| Crystal | Case | Theory | Average number of bonds between adsorbate and surface, Nb [per molecule] | Mean bonding distance between oxygen in the molecule and copper in the surface [Å] |
|---|---|---|---|---|
| bare Cu(111) substrate | ordered monolayer of the carboxylic acid C13H10O2 (R-COOH → RCOO* + ½ H2, R = biphenyl-4-yl), Γ = 4.55 molecules nm⁻², 2/cell | rev-vdW-DF2 | 2 | 1.99 |